Calculated properties

1. a-InGaZnO4 cooled at a rate of 270 × 10¹² K/s, Ga atom (bonded to 3 O and 1 H; to 4 O without the defect; 1.73 Å from the defect) at an O vacancy holding one H (charge -1; as H on metal; the missing O was bonded to 1 In and 2 Ga; nearest metals Ga at 1.7 Å, Ga at 1.8 Å, In at 2.5 Å, Ga at 3.4 Å and Zn at 3.4 Å): LAK on r2SCAN geometries (remark: such values missed their lab check; a learned potential made the glass; metals trap two of the electrons, and in HSE06 such forms are almost never as stable as charge +1; includes a lasting rearrangement of the glass) quadrupole interaction constant C_Q of the ⁷¹Ga nucleus 28.6 MHz